Computed values

1. (-111)-oriented monoclinic ZrO2 after surface hydroxylation (4.5 × 10¹⁴ OH/cm² in bridging sites), N atom (bonded to 3 Si, and to Zr of the surface) of intact adsorbed trisilylamine, surface coverage 0.75 nm⁻²: PBEsol ΔSCF on r2SCAN+rVV10 geometries (remark: its lab check passed, but had no case like this) N 1s binding energy (referenced to the vacuum level of the adsorbate-free surface, calibrated to one measured line) 402.22 eV
2. dimerized Si(100) (2×1) fully covered by NH2/H pairs, one per dimer, with the NH2 groups in line along one side of the row, surface N atom (bonded to 2 H and Si, and to Zr of the adsorbate; 0.1 Å below the adsorbate-free surface's top heavy atom) beside intact adsorbed Zr(NMe2)4, surface coverage 0.85 nm⁻²: r2SCAN ΔSCF on r2SCAN+rVV10 geometries (remark: its lab check passed, but had no case like this) N 1s binding energy (referenced to the vacuum level of the adsorbate-free surface, calibrated to one measured line) 402.75 eV
3. clean TiN(100), N atom (in C2H6N; bonded to 2 C, and to Ti of the surface) of the adsorbed product of the step W(NtBu)2(NMe2)2 → W(NtBu)2(NMe2)* + NMe2*, surface coverage 0.86 nm⁻²: PBEsol ΔSCF on r2SCAN+rVV10 geometries (remark: its lab check passed, but had no case like this; the product may have lower forms) N 1s BE (vs. EF, one-point calibration to experiment) 397.96 eV, ΔBE(N 1s) vs. the substrate peak 0.53 eV
4. hydroxylated α-Al2O3(0001) (15.3 bridging OH/nm²), N atom (in a molecule with no bond to the surface; bonded to 2 C and W; one of 2 alike) of intact adsorbed W(NtBu)2(NMe2)2, surface coverage 0.73 nm⁻²: HSE06 ΔSCF on r2SCAN+rVV10 geometries (remark: its lab check passed, but had no case like this) N 1s binding energy (referenced to the vacuum level of the adsorbate-free surface, calibrated to one measured line) 402.68 eV
5. β-Si3N4 (0001) with surface densities of 6.0 nm⁻² for NH2 and 6.0 nm⁻² for NH, N atom (in a molecule with no bond to the surface; bonded to C and W; one of 2 alike) of intact adsorbed W(NtBu)2(NMe2)2, surface coverage 0.67 nm⁻²: r2SCAN ΔSCF on r2SCAN+rVV10 geometries (remark: its lab check passed, but had no case like this) N 1s binding energy (referenced to the vacuum level of the adsorbate-free surface, calibrated to one measured line) 401.34 eV, ΔBE(N 1s) vs. the substrate peak 0.92 eV, initial-state component of the N 1s binding energy shift with respect to the substrate line 1.28 eV, N 1s final-state shift vs. the substrate line -0.36 eV
6. anatase TiO2(001) hydroxylated to 4.7 terminal OH groups/nm², N atom (in C10H31N5Ta; bonded to 2 C and Ta; one of 4 alike) of reacted Ta(NMe2)5 (turned into C10H31N5Ta (with H from the slab, on O)), surface coverage 0.78 nm⁻²: HSE06 ΔSCF on r2SCAN+rVV10 geometries (remark: its lab check passed, but had no case like this; the real surface's full reconstruction is left out; other products may be lower) N 1s binding energy (referenced to the vacuum level of the adsorbate-free surface, calibrated to one measured line) 402.90 eV
7. clean GaN(10-10), N atom (in H7NSi3; bonded to 3 Si) of reacted trisilylamine (split into H7NSi3 (on N) and 2 × H (on Ga)), surface coverage 1.01 nm⁻²: HSE06 ΔSCF on r2SCAN+rVV10 geometries (remark: its lab check passed, but had no case like this; other products may be lower) N 1s binding energy (referenced to the vacuum level of the adsorbate-free surface, calibrated to one measured line) 403.16 eV, ΔBE(N 1s) vs. the substrate peak 1.37 eV